DFT results

compound  symmetry  system  functional  result  observed
C15 MgZn2  -  initial space group R32  PET-OMAD-S (machine-learned potential)  heat of formation -0.1 eV per atom  MgZn2 (ε): formation enthalpy = -32.7 kJ/mol, or -0.113 eV/atom
ordered Cs1.5Rb0.5LiInBr6  R3m, No. 160  -  DFT-PBEsol  m_e* 0.49 m₀  -
Bi5 Sb1 Te9  -  two-dimensional crystal, under an in-plane biaxial strain of +0.5%  PBEsol+D3(BJ)  m_e* 0.09 m₀  -
LaFe3Si2  P6/mmm  -2.4% biaxial strain in the (0001) plane  DFT-PBE  net magnetization 0.0 μB/atom  -